First-principles data

bixbyite indium oxide, Cu-on-In substitution (Cu_In), charge -1, spin 1/2, on the In site with 6 O at a mean 2.19 Å, about C2 symmetry, nucleus: In with 6 O at 2.15 to 2.23 Å, 3.29 Å from the atom with the most spin, mean of 2 alike / PBEsol on HSE06 geometries / quadrupole coupling eQVzz/h of ¹¹⁵In 93.6 MHz / net spin on the atom (in its Voronoi cell) -0.001 electrons
InGaZnO4 [P2/m], Sn on In's site next to a vacancy of Ga, Ga and Zn ordered in rows, charge -1, spin 1/2, on the In site with 6 O at a mean 2.19 Å, about C1 symmetry, nucleus: In with 6 O at 2.13 to 2.31 Å, 4.82 Å from the atom with the most spin / HSE06 / quadrupole coupling eQVzz/h of ¹¹⁵In 218 MHz / field-gradient asymmetry η 0.47 / net spin on the atom (in its Voronoi cell) 0.000 electrons